Calculated properties

Compound & System & Functional & Remark & Vacuum-referenced C 1s core-level binding energy calibrated against one experimental peak [eV] \\
\hline
α-cristobalite SiO₂(101) surface with 2.4 OSi(CH3)3 and 2.4 OH groups per nm² & surface C atom (bonded to 3 H and Si; 0.8 Å below the surface's top heavy atom; one of 6 alike) & PBEsol ΔSCF on r²SCAN+rVV10 geometries & its lab check passed, but had no case like this; one of several forms of this termination & 288.85 \\